[PET-MAD-S 1.6 (machine-learned potential)] Bi3SbSe2Te4 [Cm], (010) surface, 4.3 Å film: surface energy = 0.21 J m⁻²
[PBEsol] Nb [Im-3m], (110) surface, 18.5 Å film: near-Fermi-level density of states (DOS, window half-width ≈ 0.2 eV) = 1.376 states/eV per atom
[r²SCAN] Cu2InGaW4O16 [C2, no. 5]: mean interatomic distance between indium and its 6 nearest neighbouring atoms = 2.138 Å, mean interatomic distance between gallium and its 6 nearest neighbouring atoms = 2.014 Å
[WC] (100) MgSiO3 surface [C2/m, no. 12], t_film = 20.7 Å: E_vac − E_CBM = 3.36 eV
[PBE] (100) alpha-ZrSi surface [Pnma, no. 62], t_film = 6.9 Å: work function = 2.72 eV
[MACE-MPA-0 (machine-learned potential)] calcium zinc oxide (CaZnO2) [P3m1, no. 156], Ag at the Ca position (site 1 of 3), on 1 of 12 sublattice sites: energy of substitution = 5.54 eV
[PBEsol] MnGa, (101) film, about 9 Å thick ({111} on the underlying cubic axes), with Hg for the outermost Ga: calculated energy band gap = 0.00 eV
[r2SCAN+rVV10] potassium gold sulfide (KAuS) [Cmcm, no. 63], N at the S position, on 1 of 8 sublattice sites: calculated maximum gap around the Fermi energy = 1.162 eV, calculated energy gap between occupied and unoccupied states = 1.109 eV
[SevenNet-0 (machine-learned potential)] hafnium niobium nitride (Hf3NbN4) [Pm-3m, no. 221], S at the N position (next to 6 Hf), on 1 of 16 sublattice sites: energy of substitution = 2.30 eV
[PW91] (001) η-AuSn4 surface [Ccce, no. 68], t_film = 9.8 Å (remark: doubtful: it includes the strain energy of another functional's geometry): surface energy = 0.50 J m⁻²
[PW91] ordered Hf0.5Zr0.5C [R-3m, no. 166] (remark: doubtful: it includes the strain energy of another functional's geometry): formation energy from the elements = -0.98 eV/atom
[CHGNet 0.3.0 (machine-learned potential)] dhcp Al [P63/mmc], neutral Al vacancy (site 2 of 2), 48-atom cell, from the pure elements: E_f = 0.17 eV